Task: estimate the PBE0 result for the C_{N} defect (site 2 of 4) in tin nitride [No. 159] (on 1 of 16 sublattice sites) (remark: doubtful).
Answer: calculated highest occupied to lowest unoccupied eigenvalue gap 2.159 eV, total spin moment ms of the cell 0.999 μ_B and highest spin moment of any atom 0.417 μ_B

Task: estimate the DFT-PBEsol result for the v_{Cr}× defect in a sheet of chromium silicon telluride (supercell of 30 atoms) (remark: doubtful: the moment doesn't fit the electron count, so bands are partly filled on this k-mesh).
Answer: calculated highest occupied to lowest unoccupied eigenvalue gap 0.000 eV

Task: estimate the DFT-HSE06 result for a neutral H vacancy in H2CdO2 [P-3m1] (30-atom cell).
Answer: calculated highest occupied to lowest unoccupied eigenvalue gap 2.162 eV, total spin moment ms of the cell 1 μ_B and highest spin moment of any atom 0.723 μ_B

Q: What does PBE+D2 give for Cu substituting for Pd in ZrTiPd2Sn2 [P-4m2] (25% Cu)?
A: The calculated highest occupied to lowest unoccupied eigenvalue gap is 0.000 eV.